First-principles data

## Bi (Im-3m), no spin
r²SCAN+rVV10 results
crystal density: 11.36 g/cm³
cohesive energy of the solid: 2.36 eV atom⁻¹
Fermi-level density of states: 0.62 per eV per atom
lab value: Bi (R-3m): cohesive energy = 207.1 kJ/mol (sublimation enthalpy at 298 K); Bi (native bismuth, R-3m): density = 9.8 g/cm³

## GaAlSi2As2 (P63mc)
r²SCAN+rVV10 results
crystal density: 3.84 g/cm³
energy relative to competing phases: 68 meV/atom
cohesive energy of the solid: 4.04 eV atom⁻¹

## RhIr2 (C2/m)
HSE06 results
crystal density: 19.55 g/cm³
energy relative to competing phases: 7 meV/atom

## TaOI3 (C2/m)
r²SCAN+rVV10 results
crystal density: 6.18 g/cm³
energy relative to competing phases: 7 meV/atom
cohesive energy of the solid: 4.37 eV atom⁻¹